Calculated properties

Formula	Space group	Case	Functional	Remark	Electron affinity χ [eV]
GeSiSn (010)	#74	H-terminated 6.3 Å slab	LDA	-	3.72
Hg$_3$S$_2$Se (010)	#9	12.7 Å thick	vdW-DF2	-	4.90
Cr$_3$O$_8$Zn$_2$ (100)	#12	4.7 Å thick	HSE06	doubtful	4.81
HfZr2S3Te3	P1	sheet, 2 layers	r²SCAN+D3(BJ)	-	5.05
GaBNP	C2/m	sheet, 5 layers	LDA	-	4.43
CaGeSr (100)	#129	12.2 Å thick	PBEsol+D3(BJ)	-	2.85
Ge$_4$SiSn (010)	#8	H-terminated 8.2 Å slab	HSE06	-	3.11
Cl$_6$HgPt	#12	freestanding sheet, 1 layer thick	rVV10	-	5.76
CdCu$_2$GeSSe$_3$ (010)	#8	12.0 Å thick	r²SCAN+D3(BJ)	-	4.53
CsH$_2$I (100)	#59	10.8 Å thick	HSE06	-	1.01
MgMoF6	C2/m	sheet, 2 layers	rVV10	-	6.28
LiO$_3$U (11$\bar{2}$0)	#161	5.4 Å thick	HSE06	-	2.34